MACE-MPA-0 (machine-learned potential) run on Cu2GaAlO4 (P-3m1), (10-10) surface, 12.6 Å film finished: E_surf = 0.74 J m⁻²
rev-vdW-DF2 run on rock-salt HfC, (001) surface, 11.5 Å film (remark: doubtful: it includes the strain energy of another functional's geometry) finished: E_surf = 2.09 J m⁻²; vs lab value: HfC (phase not stated): mean surface energy = 1.825 J/m² (1773 K, multiphase equilibrium)
GGA-PBEsol run on SrCu2N2 (P2/m, No. 10), (110) surface, 12.5 Å film finished: E_surf = 0.02 J m⁻²
PBE+D4 run on BaS2 (C2/c), (010) surface, 4.8 Å film (remark: doubtful: it includes the strain energy of another functional's geometry) finished: E_surf = 0.53 J m⁻²
r²SCAN run on rhombohedral GeTe, (11-20) surface, 12.7 Å film (remark: doubtful: it includes the strain energy of another functional's geometry) finished: E_surf = 0.27 J m⁻²
WC run on wurtzite ZnTe (P6_3mc, No. 186), (10-10) surface, 11.3 Å film (remark: doubtful: it includes the strain energy of another functional's geometry) finished: E_surf = 0.36 J m⁻²; vs lab value: ZnTe (F-43m): surface energy = 0.56 J/m² ((110) face, fracture energy, fracture experiments)
vdW-DF-cx run on Mn3Ir (P6_3/mmc, No. 194), (0001) surface, 4.0 Å film (remark: doubtful: it includes the strain energy of another functional's geometry) finished: E_surf = 3.11 J m⁻²
r²SCAN run on pyrite-type NiS2 (Pa-3), (001) surface, 8.3 Å film (remark: doubtful: it includes the strain energy of another functional's geometry) finished: E_surf = 0.18 J m⁻²
PBE+rVV10L run on ZrSi2 (Cmcm), (001) surface, 9.1 Å film (remark: doubtful: it includes the strain energy of another functional's geometry) finished: E_surf = 1.75 J m⁻²
SevenNet-l3i5 (machine-learned potential) run on Ba-122 (BaFe2As2), (100) surface, 7.8 Å film finished: E_surf = 0.78 J m⁻²
LDA run on AlB3P2As2 (R3m, No. 160), (11-20) surface, 8.5 Å film finished: E_surf = 1.25 J m⁻²
GGA-PBEsol run on Mn (Fm-3m, No. 225), (111) surface, 14.0 Å film (remark: doubtful) finished: E_surf = 2.91 J m⁻²
r²SCAN run on CoNi2Si6 (Immm, No. 71), (100) surface, 3.8 Å film (remark: doubtful: it includes the strain energy of another functional's geometry) finished: E_surf = 1.56 J m⁻²
EAM (force field) run on Pd2Au3 (C2/m, No. 12), (100) surface, 8.1 Å film finished: E_surf = 1.33 J m⁻²
GGA-PBE run on CdIn4As4S (R3m, No. 160), (11-20) surface, 8.7 Å film finished: E_surf = 0.40 J m⁻²
GGA-PBEsol run on GaAlO3 (R-3, No. 148), (11-20) surface, 4.9 Å film finished: E_surf = 1.72 J m⁻²
GGA-PBEsol run on Sc2O3 (R-3c, No. 167), (0001) surface, 4.7 Å film finished: E_surf = 1.56 J m⁻²
GGA-PBEsol run on VWN2 (Imm2, No. 44), (100) surface, 7.0 Å film finished: E_surf = 2.97 J m⁻²
GGA-PBEsol run on Ga2Al3PSb4 (R3m, No. 160), (11-20) surface, 8.5 Å film finished: E_surf = 0.56 J m⁻²
WC run on zinc-blende InP (F-43m), (110) surface, 10.4 Å film (remark: doubtful: it includes the strain energy of another functional's geometry) finished: E_surf = 0.69 J m⁻²; vs lab value: surface energy = 0.86 J/m² (single crystal, (110) face, indentation bend fracture)
GGA-PBE run on TiSi (Cmmm, No. 65), (010) surface, 6.2 Å film (remark: doubtful: it includes the strain energy of another functional's geometry) finished: E_surf = 1.09 J m⁻²
PW91 run on Zn2SeTe (R3m, No. 160), (11-20) surface, 8.4 Å film (remark: doubtful: it includes the strain energy of another functional's geometry) finished: E_surf = 0.24 J m⁻²
PET-OMat-S (machine-learned potential) run on RuRh5 (C2/m, No. 12), (100) surface, 5.7 Å film finished: E_surf = 2.41 J m⁻²
MACE-MPA-0 (machine-learned potential) run on GaAl2N2As (P21), (100) surface, 10.3 Å film finished: E_surf = 0.64 J m⁻²
r²SCAN run on β-Si3N4 (P6_3/m, No. 176), (0001) surface, 7.3 Å film finished: E_surf = 3.03 J m⁻²; vs lab value: Si3N4 (phase not stated): mean surface energy = 1.8 J/m² (clean powder)
GGA-PBEsol run on CdZnS2 (P3m1), (11-20) surface, 7.9 Å film finished: E_surf = 0.38 J m⁻²
GGA-PBEsol run on B2 NiAl, (110) surface, 8.1 Å film finished: E_surf = 1.81 J m⁻²
SevenNet-l3i5 (machine-learned potential) run on InAlO3 (C2/m, No. 12), (100) surface, 19.2 Å film finished: E_surf = 0.38 J m⁻²
GGA-PBEsol run on Hg2In (I4/mmm), (100) surface, 9.2 Å film finished: E_surf = 0.44 J m⁻²
GGA-PBEsol run on HfTiRuCu (P4mm, No. 99), (110) surface, 6.6 Å film finished: E_surf = 2.03 J m⁻²
GGA-PBEsol run on LaCuOSe (P4/nmm), (100) surface, 6.0 Å film finished: E_surf = 0.85 J m⁻²
GGA-PBE run on CuPt-ordered InGaAs2 (R3m), (11-20) surface, 8.4 Å film finished: E_surf = 0.45 J m⁻²